## K4CdP2 (R-3m, #166)
HSE06 hybrid DFT results
net magnetization: 0.00 μ_B/atom

## V2CN (P4/mmm, #123)
r2SCAN meta-GGA results
shear modulus G: 190 GPa
E-modulus: 469 GPa

## sodium scandium tetrafluoride (I41/a, #88)
r2SCAN meta-GGA results
ρ: 3.38 g/cm³
cohesive energy (E_coh): 5.25 eV/atom

## YbNiBiF (P4/nmm, #129)
r2SCAN meta-GGA results
formation energy from the elements: -1.63 eV/atom

## Gd4C2OSe (R-3m, #166)
r2SCAN meta-GGA results
remark: the magnetic order is undecided
net magnetization: 0.00 μ_B/atom

## Co3Se4O10Cl2 (C2/m)
r²SCAN+rVV10 results
formation energy from the elements: -0.96 eV/atom

## RbKMgF4 (I4mm)
PBE0 results
formation energy from the elements: -3.24 eV/atom

## Na2CrO2 (P21/m)
r2SCAN meta-GGA results
formation energy from the elements: -1.71 eV/atom

## Ni2PdBe2 (I4/mmm, #139)
a learned potential, on a structure that the potential relaxed and DFT didn't results
volume of the MLFF-optimized structure without DFT optimization: 10.01 A^3/atom
ΔEf with both energy and relaxation from an ML potential instead of DFT: -0.412 eV/atom
ΔE_MLIP vs. competing phases (MLIP-relaxed, not DFT-relaxed): 34 meV/atom

## BeCO3 (P3121), gap: HSE06, wavelength: 589, thickness: 500
r²SCAN with independent particles and HSE06's gap, at long wavelengths results
n(0) (IPA): 1.64
independent-particle birefringence Δn in the long-wavelength limit: 0.001

## ScHfFe4 (F-43m, #216)
r2SCAN meta-GGA results
atomic volume: 14.5 A^3/atom

## Cs2ScBr5 (Cmcm, #63)
r²SCAN+rVV10 results
ρ: 3.80 g/cm³
energy relative to the most stable decomposition products: 23 meV/atom
cohesive energy (E_coh): 3.70 eV/atom

## lead tetrafluoride (I41/a, #88)
r2SCAN meta-GGA results
formation energy from the elements: -2.05 eV/atom
experiment: PbF4 (I4/mmm): formation enthalpy -222.3 kcal/mol (single crystal, 298 K)

## ScNi4Sn (F-43m, #216)
r2SCAN meta-GGA results
net magnetization: 0.00 μ_B/atom

## BaC4O4 (I4/mcm)
r2SCAN meta-GGA results
formation energy from the elements: -1.27 eV/atom

## Cs2NaTlBr6 (Fm-3m)
r2SCAN meta-GGA results
net magnetization: 0.00 μ_B/atom

## Mg5Ni2O8 (P42/mmc, #131)
r²SCAN+U results
formation energy from the elements: -2.39 eV/atom

## Sr2Bi2O2Se3 (C2/m, #12)
DFT (PBE) results
theoretical electronic band gap: 1.23 eV

## W2Re3B2 (C2/c, #15)
r2SCAN meta-GGA results
net magnetization: 0.00 μ_B/atom

## Fe3Co5Si6 (P-1, #2)
r2SCAN meta-GGA results
net magnetization: 0.64 μ_B/atom

## TlScO2 (Pmmn)
r2SCAN meta-GGA results
ρ: 6.99 g/cm³
cohesive energy (E_coh): 5.57 eV/atom

## Mn2NCl (P-3m1, #164)
r²SCAN+U+rVV10 results
net magnetization: 0.00 μ_B/atom

## 2H delafossite silver aluminate
DFT (PBE) results
ρ: 6.09 g/cm³
energy relative to the most stable decomposition products: -46 meV/atom
cohesive energy (E_coh): 4.99 eV/atom

## LaHf3N5 (Cm, #8)
DFT (PBEsol) results
ρ: 9.79 g/cm³